BaMoWO6 (P312, no. 149) by SOGGA -> magnetic moment 0.22 μB per atom
Mg2ZrRh (C2/m, no. 12), neutral Rh_Mg defect (12-fold site), 32-atom cell by DFT-HSE06 -> electronic DOS in a window of about ±0.4 eV centered on the Fermi energy 0.447 states/eV per atom